Computed values

Compound & Symmetry & System & Functional & Remark & Result \\
\hline
HfOsSi & Ima2 & r2SCAN structure, axes c < a < b & HSE06 + Boltzmann transport with a constant mean free path & the same calculation in r2SCAN missed its lab check; so anisotropic that a polycrystal's value can lie far from the mean & initial slope dρ_H/dB of the ordinary Hall resistivity for B ∥ a at 295 K (negative if electron-like) 12.2 ×10⁻¹⁰ m³/C; ordinary RH (B ∥ b, B → 0, 295 K) 8.07 ×10⁻¹⁰ m³/C; RH (ordinary, B → 0, B ∥ c, T = 295 K, negative if electron-like) -4.99 ×10⁻¹⁰ m³/C; direction-averaged ordinary low-field Hall coefficient RH at 295 K (negative for electrons) 5.10 ×10⁻¹⁰ m³/C \\
diamond cubic Si & - & native Si interstitial (Si(i)), charge +1, spin 1/2, about C3v symmetry, nucleus: Si with 6 Si at 2.41 to 2.53 Å, part of the defect and with the most spin & HSE06 & this charge is never the stable one; the isotropic part lacks core polarization & ²⁹Si isotropic hyperfine coupling constant -83.6 MHz; anisotropic ²⁹Si hyperfine constant b (A∥ = a + 2b) -29.7 MHz \\
formation of Mo((CH3)3CN)* and O* from MoO((CH3)3CN)* on the (110) surface of molybdenum & - & - & harmonic transition-state theory on r²SCAN+rVV10//rev-vdW-DF2 & the same calculation in rev-vdW-DF2 missed its lab check on barriers; a ligand is bound by another atom than usual; the saddle has no imaginary mode on a rigid slab; the barrier may be too low, as DFT didn't follow the whole path; an earlier saddle may be higher & log10 of the forward rate constant in s⁻¹ at 200 °C 8.2; log10 of the forward rate constant in s⁻¹ at 300 °C 9.1; log10 of the forward rate constant in s⁻¹ at 400 °C 9.7 \\
low-cristobalite SiO2 (101) facet terminated by single silanols at 4.9/nm² & - & O atom (in C6H20GeHfN3O3; bonded to H and Ge; donating an H bond to N; one of 2 alike) of the adsorbed product of the step Ge-O-H* + Hf(NMe2)4 → Ge-O-Hf(NMe2)3* + HNMe2 (earlier: GeCl4 binds at O-H and loses Cl as HCl, then H2O replaces the grafted group's Cl with OH, releasing HCl (three times)), coverage 0.61 per nm² & PBEsol ΔSCF on r²SCAN+rVV10 geometries & not checked against measurements; the product may have lower forms & O 1s core-level shift with respect to O bound to 2 H atoms in gaseous H2O -2.74 eV \\
clean (0001)-oriented α-Al2O3 surface & - & surface O atom (bonded to 3 Al, and to Si of the adsorbate; level with the adsorbate-free surface's top heavy atom) beside reacted SiH3Cl (split into SiH3 (on O) and Cl (on Al)), coverage 0.73 per nm² & r²SCAN ΔSCF on r²SCAN+rVV10 geometries & its lab check passed, but had no case like this; other products may be lower & BE(O 1s) relative to E_vac of the surface prior to adsorption (single-line experimental calibration) 537.26 eV; O 1s BE shift from the substrate signal 1.93 eV; ΔBE_initial(O 1s) vs. substrate peak 1.62 eV; screening component of the substrate-referenced oxygen 1s binding-energy shift 0.31 eV \\
beta-Ga2O3 & C2/m & interstitial C, net spin 1 μB at charge +1 and 0 μB at charge 0, in a metastable form at charge +1 & HISS & one charge is never the lowest (negative U); the host also self-traps holes; such values missed their lab check & emission bandwidth at 0 K for hole capture by a center of charge 0 0.59 eV \\
gas-phase dissociative ionization e⁻ + PhPO3H2 → C6H6O2P (SMILES O=[P](O)c1ccccc1) + OH⁺ + 2 e⁻ & - & parent molecule: phenylphosphonic acid & B2GP-PLYP-D3(BJ)//ωB97X-D3(BJ) & not checked against measurements & 0 K thermochemical threshold energy 17.91 eV \\
cubic Ir & Fm-3m & freestanding 0.68 nm thick membrane with (110) surface orientation, made, 5 atomic layers, with 9.5 H atoms/nm² adsorbed in an ordered layer on the top face, 300 K, current along [001] & PBEsol + non-self-consistent spin-orbit coupling on rescaled r²SCAN geometries & not checked against measurements; functionals differ widely on its moments & ballistic conductance per unit width 8.35 G₀/nm; Sharvin conductance per unit area 0.955 ×10¹⁵ S/m²; (G_bal/A)/(G_bal/A)_bulk 0.490; conductivity relative to bulk at the same constant relaxation time 0.176; ballistic conductance normalised by that of the bare film for the same transport direction 0.887 \\